Computed values

Task: estimate the PBEsol ΔSCF on r2SCAN+rVV10 geometries result for a Ru atom (bonded to 10 C) of intact adsorbed Ru(EtCp)2 on clean (111)-oriented Cu2O surface (coverage 0.81 per nm²) (remark: its lab check passed, but had no case like this; another termination may be more stable; the surface is metastable, as it has a lower form; its calibration, in a metal, may not carry over; less sure, as electrons probably drifted into a level that the hole pulls down; less sure for a transition metal in a compound).
Answer: Ru 3d5/2 core-level binding energy (CLBE, from the surface's pre-adsorption vacuum level, aligned to one measured peak) 285.47 eV

Task: estimate the HSE06 on r2SCAN+rVV10 geometries result for polar orthorhombic (Pca21) HfO2 with Sr on 6.25% of the cation sites and compensating vacancies on 3.12% of the O sites (clamped to the polar phase's (111) plane at 0% biaxial strain, in its own lowest orientation, one quasi-random Hf30Sr2O62 cell) (remark: not checked against measurements).
Answer: calculated band gap (counting any defect levels) 5.19 eV

Task: estimate the r2SCAN on r2SCAN+rVV10 geometries result for a surface Ni atom (bonded to 9 Ni, and to C of the adsorbate; 0.1 Å above the adsorbate-free surface's top heavy atom; one of 6 alike) beside reacted Mo(CO)6 (split into C5MoO5 (on Ni) and CO (on Ni)) on clean Ni(111) (coverage 1.20 per nm²) (remark: other products may be lower).
Answer: atoms-in-molecules (AIM) charge on Ni in the ground state 0.10 e, Q_Bader of Ni (final state, incl. core-hole charge) 0.26 e, local spin magnetic moment on Ni in the ground state 0.39 μ_B, m_spin at the Ni site (core hole present) -0.04 μ_B and max–min spread in initial-state Ni 2p3/2 chemical shifts among like atoms 0.18 eV

Task: estimate the DFT-r2SCAN result for a substrate-free layer, 3.11 nm thick, parallel to the (110) plane of Cu-Al compound CuAl2 (space group I4/mcm, no. 140) (29 atomic layers, both faces Al-terminated and cut 1.35 Å above the next Al layer, with 4.9 H atoms/nm² adsorbed in an ordered layer on the top face) (remark: not checked against measurements).
Answer: energy of adsorption per hydrogen atom from 1/2 H2, negative when bound, neglecting zero-point vibrations -0.37 eV

Q: What does DFT-r2SCAN give for interstitial Fe diffusion in Ta2AlC (tantalum aluminum carbide) (space group P6_3/mmc, no. 194) (remark: not checked against measurements)?
A: The barrier to migration parallel to the (001) plane is 0.45 eV, the E_m (3D), upper bound is 6.27 eV and the transition-state solution energy of Fe, highest saddle, vs. elemental bulk Fe is 2.14 eV.

Q: What does DFT-HSE06 give for a nearest-neighbor Ga_{Ge}–Ga_{Ge} pair in rutile GeO2 (space group P4_2/mnm, no. 136) (charge 0, spin 1, about Cs symmetry, nucleus: O with 3 Ge at 1.89 to 1.90 Å, 2.61 Å from the atom with the most spin, mean of 2 alike)?
A: The ¹⁷O principal hyperfine coupling constant (smallest in magnitude) is 0.31 MHz, the ¹⁷O principal hyperfine coupling constant (middle by magnitude) is 0.60 MHz, the ¹⁷O HFC principal value A_ii (greatest in magnitude) is -8.04 MHz and the core contribution to the ¹⁷O Fermi contact term is 2.19 MHz.

Q: What does ωB97M-V/SMD//B3LYP-D4 give for In–N bond cleavage in InCl2(H2O)-NHIn(OH)2(H2O) (a cluster model of InN) by HF together with H3O⁺ in aqueous solution (3 further explicit waters, etchant at 1 mol/L, its parts already together, a path on which the metal first binds the new group) (remark: this method missed its lab check; the change with temperature is unreliable; the metal has fewer neighbors than in many solids, so may react far more easily than its film; the metal may hold too few waters; ωB97M-V's barriers on metals are below measured ones; forms with a further bridge, which can be much lower, were left out)?
A: The ΔG‡(80 °C, largest rise from reactants or any earlier minimum) is 63.6 kJ mol⁻¹ and the log₁₀(k_TST/s⁻¹) per bond (80 °C, [preassociated etchant] = 1 M) is 3.5.

Q: What does DFT-r2SCAN give for an O atom (bonded to 2 In and 2 Zn; 3.85 Å from the defect) at an O vacancy with one H 3.8 Å away (charge -1; as H on metal; the missing O was bonded to 3 In and 1 Zn; the metals nearest to the vacant site are Zn at 1.8 Å, In at 1.8 Å, In at 2.2 Å, Zn at 2.9 Å and In at 3.2 Å) in amorphous In-Zn-O with In:Zn = 2:1 (remark: such values missed their lab check; a learned potential made the glass; it may ionize in a larger cell; metals trap two of the electrons, and in HSE06 such forms are almost never as stable as charge +1)?
A: The ¹⁷O quadrupole coupling constant (C_Q) is 2.27 MHz and the electric-field-gradient (EFG) asymmetry η is 0.72.